First-principles data

Compound	System	Theory	Remark	Result
second intermediate in the aqueous cleavage of the Si-H bond of Si(SiH3)2F-H (a cluster model of silicon) by NH2O⁻	3 further explicit waters, etchant at 1 mol/L, associative path; at this point: adduct	ωB97M-V/SMD//B3LYP-D4	-	bond order (Wiberg) of the Si–H linkage to the departing fragment 0.76; IAO net charge q(Si) of the central atom 0.97 e; net atomic charge of the leaving H from IAO population analysis -0.28 e
clean C54 TiSi2(001) surface	surface Si atom (bonded to 2 Si and 4 Ti, and to Si of the adsorbate; 0.1 Å above the adsorbate-free surface's top heavy atom; one of 2 alike) beside intact adsorbed SiF2, θ = 0.64 nm⁻²	RPBE ΔSCF on r2SCAN+rVV10 geometries	its lab check passed, but had no case like this; the thin slab distorts; the surface is metastable, as it has a lower form; a bond of the surface opens	Si 2p3/2 core-level binding energy relative to EF (calibrated against one experimental peak) 99.13 eV; Si 2p3/2 chemical shift referenced to the substrate's own Si 2p3/2 line 0.06 eV